First-principles data

Crystal & Symmetry & System & Theory & Remark & Surface energy σ [J/m^2] \\
\hline
Ni2Ge & Pnma & (010) surface, 7.7 Å film & rVV10 & doubtful: it includes the strain energy of another functional's geometry & 1.62 \\